According to N12, RhNiAg4 (space group Pmmm) (on the lattice of RhPdAg4) (remark: doubtful) has a spin polarization near the Fermi level of -20.99 %.
At the PET-OMat-S (machine-learned potential) level, LaZr3 (space group P-6m2) shows a VRH shear modulus G of 26.83 GPa, a Young's modulus (Voigt–Reuss–Hill average) of 70.29 GPa, an elastic tensor component C11 of 99.63 GPa, an elastic tensor component C12 of 47.67 GPa, an elastic tensor component C13 of 36.93 GPa and an elastic tensor component C33 of 112.3 GPa.
At the rVV10 level, VIn3O4Cl4 (space group Fmm2) shows a volume of 19.1 Å³ per atom.
At the vdW-DF3-opt2 level, Sn3CdO4 (space group Amm2) (on the lattice of Sn3ZnO4) shows a mean density of states in a window of roughly ±0.2 eV centred on EF of 0.049 states/eV per atom.
At the vdW-DF3-opt1 level, InGa (space group P-6m2) shows a mean density of states in a window of roughly ±0.2 eV centred on EF of 0.444 states/eV per atom and an average Fermi velocity of 13.16 10⁵ m/s.
According to mBEEF, Os3RuSe8 (space group R-3) (remark: doubtful: it includes the strain energy of another functional's geometry) has a ΔE_mix vs. Pa-3 RuSe2 and Pa-3 OsSe2 of -1.050 meV/atom.
According to GGA-PBEsol, In2GaSb3 (space group Cmc21) has a VRH shear modulus G of 22.58 GPa, a Young's modulus (Voigt–Reuss–Hill average) of 58.02 GPa, a Hill-averaged Poisson ratio of 0.285, a HV (empirical estimate) of 3.409 GPa, a polycrystalline longitudinal sound velocity of 3.642 km s⁻¹ and a speed of sound (shear waves, polycrystal) of 1.998 km s⁻¹.
At the GGA-PBEsol level, CsRbOsO2F4 (space group Cm) shows a volume of 17.7 Å³ per atom.
According to GFN1-xTB (tight binding), Al2Ga2P2AsSb (space group Pmm2) has a VRH shear modulus G of 30.89 GPa, a Young's modulus (Voigt–Reuss–Hill average) of 80.32 GPa, a highest Gamma-point phonon wavenumber of the calculated cell of 393.1 cm-1, a ΔE_mix vs. Pmm2 Ga4P2AsSb and Pmm2 Al4P2AsSb of -38.40 meV/atom, a Hill-averaged Poisson ratio of 0.300 and a HV (empirical estimate) of 4.664 GPa.
At the GGA-PBEsol level, Nb10SnPb (space group C2/m) shows a lowest optical phonon frequency at Γ (imaginary shown as negative) of 65.29 cm-1.
At the HISS level, CuSiSbS (space group R3m) (on the lattice of CuSiAsS) shows a calculated band gap of 1.13 eV.
At the optB86b-vdW level, Al3Zn2Sn (space group P4/mmm) shows a mean density of states in a window of roughly ±0.2 eV centred on EF of 0.434 states/eV per atom.
According to GGA-PBEsol, Ti3GaC (space group Cmcm) (-1.6% uniaxial strain along [001]) (remark: without LO-TO splitting) has an ω_max(Γ) of 649 cm-1.
According to r²SCAN+D3(BJ), In3ScO6 (space group R-3) (on the lattice of Y3ScO6) (remark: without LO-TO splitting) has an ω_max(Γ) of 592 cm-1.
At the HSE level, Sc2C3N6 (space group R-3c) shows a volume of 13.6 Å³ per atom.
At the r²SCAN level, MgHg2ZnSe4 (space group R3m) (remark: without LO-TO splitting) shows an ω_max(Γ) of 298 cm-1.
According to SevenNet-l3i5 (machine-learned potential), LaSc5O9 (space group Cm) (-2.4% uniaxial strain along [010], other dimensions held) has an energy difference ΔE with respect to the unstrained lattice of 5.927 meV/atom and an axial stress under uniaxial loading (tensile positive) of -6.602 GPa.
According to GGA-PBEsol, Li4HF3 (space group Pm-3m) (+1.5% shear strain between [110] and [001]) has an energy difference ΔE with respect to the unstrained lattice of 0.327 meV/atom and a shear component of the stress tensor of 0.865 GPa.
According to r²SCAN, KIrTe2 (space group P-3m1) has a lowest optical phonon frequency at Γ (imaginary shown as negative) of 93.07 cm-1, a mean high-frequency relative permittivity of 10.63 and a mean long-wavelength refractive index of 3.261.
According to PET-OMat-S (machine-learned potential), Mo2Ru3 (space group I4/mmm) has a volume of 15.0 Å³ per atom.
At the HSE level, SrAg2Y (space group Fm-3m) shows a formation energy of -0.19 eV atom⁻¹.
According to WC, MgLuScIn (space group F-43m) (on the lattice of MgLaScIn) has a mean density of states in a window of roughly ±0.2 eV centred on EF of 0.892 states/eV per atom and an average Fermi velocity of 3.073 10⁵ m/s.
According to Tersoff (force field), ZnO (space group F-43m) (+4.5% uniaxial strain along [001]) has an energy difference ΔE with respect to the unstrained lattice of 9.659 meV/atom and an axial stress under uniaxial loading (tensile positive) of 5.795 GPa.
According to GGA-PBEsol, Ga5AlP2As4 (space group R3) has a directionally averaged hole effective mass (harmonic mean) of 0.180 mₑ, a VRH shear modulus G of 44.56 GPa, a Young's modulus (Voigt–Reuss–Hill average) of 111.5 GPa, an elastic tensor component C11 of 139.7 GPa and an elastic tensor component C12 of 48.47 GPa.